Calculations on gaseous Hf(NHMe)4 (name: tetrakis(methylamido)hafnium) with binary-encounter-Bethe (BEB) theory on G0W0 levels//ωB97X-D3(BJ) (remark: not checked against measurements) yield a peak total electron-impact ionization cross section of 29.0 Å² and an electron energy at the peak of the ionization cross section of 72 eV.

Calculations on the reaction SiF4(g) → SiF3* + F* (dissociative adsorption; SiF3 goes to the Si rest atom and F to the Si adatom) at an adatom and the nearest rest atom (bare Si and bare Si) on clean Si(111)-2×2 with adatoms (1.54 nm² cell) with transition-state theory on HSE06-D3(BJ)//r2SCAN+rVV10 (remark: r2SCAN+rVV10 missed its lab check on barriers) yield a log10 of the rate of crossing the barrier in s⁻¹ (from the gas at 1 Torr, per free site, 400 °C) of 1.7, a log10 of the rate of crossing the barrier in s⁻¹ (from the gas at 1 Torr, per free site, 600 °C) of 1.9, a log10 of the rate of crossing the barrier in s⁻¹ (from the gas at 1 Torr, per free site, 800 °C) of 2.0, a log10 of the rate of crossing the barrier in s⁻¹ (from the gas at 1 Torr, per free site, 1000 °C) of 2.1, a log10 of the rate constant of crossing the barrier in s⁻¹ (from the adsorbed state, 400 °C) of 9.5 and a log10 of the rate constant of crossing the barrier in s⁻¹ (from the adsorbed state, 600 °C) of 9.9.